gas-phase dissociative ionization e⁻ + Nb(NMe2)2 → Nb(NMe2) + NMe2⁺ (rearranged) + 2 e⁻; CCSD(T)//ωB97X-D3(BJ) (remark: not checked against measurements); thermochemical threshold at 0 K 9.49 eV
α-cristobalite SiO<sub>2</sub>(101) with 4.9 single Si-OH groups per nm², reaction O-V(NMe2)3* → O-VH(NMe2)2* + MeN=CH2 (β-hydride elimination; following O-H* + V(NMe2)4 → O-V(NMe2)3* + HNMe2; the grafted V is bonded to one O of the surface), 1.63 nm² cell; r2SCAN+rVV10 (remark: not checked against measurements; the reference surface isn't in its lowest form); desorption energy of the volatile product 0.91 eV